Computed values

a-SiO2 with an OH site density of 4.1 sites/nm², reaction O-H* + RuCp2 → O-Ru(C5H5)* + CpH (RuCp2 = bis(cyclopentadienyl)ruthenium) at a full inhibitor layer of acetic acid (bound by AcOH + OH* → C2H3O2* + H2O; 3.4 per nm²), 1.45 nm² cell, gas at 10 Pa by transition-state theory on rev-vdW-DF2//r²SCAN+rVV10 (remark: not checked against measurements; an unconfirmed saddle; one patch of a glass that a learned potential made; the slab has a lower form; with estimated vibrations) -> Arrhenius activation energy E_a with the adsorbed state as initial state, T = 250 °C 3.19 eV, common logarithm of the forward reaction rate coefficient (per second, from the adsorbed state) at 250 °C -19.2, log10 of the reverse rate constant in s⁻¹ at 250 °C 5.6, log10 of the reactive uptake coefficient at 250 °C -30.9
Os [P63/mmc, hexagonal], cubic stacking inclusion, four layers thick, on (0001), both faces together by LDA on r²SCAN geometries (remark: not checked against measurements) -> fault energy per unit area 1593 mJ/m²
hydroxylated monoclinic HfO2(-111) surface (2.3 terminal OH/nm², 2.3 bridging OH/nm²), Cl atom (bonded to Si) of intact adsorbed SiCl4, coverage 0.76 per nm² by PBEsol ΔSCF on r²SCAN+rVV10 geometries (remark: not checked against measurements; at best metastable, as a reacted form is lower) -> ΔBE(Cl 2p3/2) vs. Cl bonded to Si in SiCl4(g) -1.84 eV
amorphous In-Ga-Zn oxide (In:Ga:Zn = 2:2:1), In atom (bonded to 6 O; 3.83 Å from the defect) at interstitial H (charge +1; as a hydroxyl; nearest metals Ga at 2.4 Å, In at 2.5 Å, Ga at 2.5 Å, Zn at 2.6 Å and Ga at 2.9 Å) by LAK on r²SCAN geometries (remark: such values missed their lab check, which had only other elements; a learned potential made the glass) -> ¹¹⁵In quadrupole coupling C_Q (eQV_zz/h) 232 MHz
gas-phase oxygen atom transfer reaction RhCl(CO)2 + N2O → RhOCl(CO)2 + N2 by ωB97M-V//ωB97X-D3(BJ) (remark: this method missed its lab check on activation energies) -> 298 K activation enthalpy for the singlet channel measured from the separated-reactant asymptote 111.6 kJ/mol
Cl-passivated 2×1 Ge(100) surface with each dimer atom capped by a single Cl, recoil ejection of Cl from the surface, kick along the outward normal to the Cl atom, which has 1 Cl-Ge bond to the surface and is outermost, 1.28 nm² cell at 0 K, one trajectory after a recoil of 4.043 eV by r²SCAN molecular dynamics -> outward normal displacement of Cl at t = 13.19 fs 0.58 angstrom, outward normal displacement of Cl at t = 25.24 fs 1.02 angstrom, outward normal displacement of Cl at t = 43.66 fs 1.54 angstrom, outward normal displacement of Cl at t = 68.14 fs 2.05 angstrom, outward normal displacement of Cl at t = 99.4 fs 2.55 angstrom
clean Ru(0001), reaction Ru(dmbd)(CO)3 → C9H9O3Ru* + H* (by C-H scission; Ru(dmbd)(CO)3 = tricarbonyl(2,3-dimethylbutadiene)ruthenium) at a full inhibitor layer of 3-hexyne (bound by hexyne → C6H9* + ½ H2; 3.2 per nm²), less one molecule per cell,, 1.57 nm² cell, gas at 10 Pa by transition-state theory on r²SCAN+rVV10 (remark: not checked against measurements; with estimated vibrations) -> Arrhenius activation energy E_a with the adsorbed state as initial state, T = 250 °C 1.20 eV, log₁₀ of the Arrhenius prefactor for the surface reaction starting from the adsorbed state, in s⁻¹, at 250 °C 11.7, common logarithm of the forward reaction rate coefficient (per second, from the adsorbed state) at 250 °C 0.2, log10 of the reactive uptake coefficient at 250 °C -14.0
free-standing (111) slab of monoclinic (P21/c) ZrO2 with 5 cation layers, with 1 H2O taken up on each face per 49 Å² cell by one-shot HSE06 on r²SCAN+rVV10 orbitals and geometries (remark: this method missed its lab check; sensitive to the arrangement of H; the k-mesh can miss a band edge) -> mean bulk-based ionization potential (IP) of the top and bottom surfaces 7.78 eV